| formula | space group | case | functional | remark | result |
|---|---|---|---|---|---|
| pair of neutral Sr and Hf atoms in vacuum | - | screened-to-unscreened ratio of the internuclear potential, for the lowest state found | scalar-relativistic r2SCAN | not checked against measurements; lacks spin-orbit coupling, which matters here | screening function (1.8 Å apart) 0.000397; screening function (2 Å apart) 0.000194; screening function (2.2 Å apart) 8.75e-05; screening function (2.4 Å apart) 3.1e-05; screening function (2.6 Å apart) -4.45e-06; screening function (2.8 Å apart) -2.93e-05 |
| 4H-SiC | P63mc | B on C's site next to interstitial O, 4H polytype, charge 0, spin 1/2, on the hexagonal site of C, about Cs symmetry, nucleus: Si with 3 C at 1.87 to 1.89 Å and 1 B at 1.89 Å, 1.89 Å from the atom with the most spin, mean of 2 alike | DD-PBE0 on HSE06 geometries | this charge is never the stable one; the isotropic part lacks core polarization | isotropic ²⁹Si hyperfine coupling a 18.2 MHz; axial ²⁹Si hyperfine coupling b (A∥ = a + 2b) 0.95 MHz |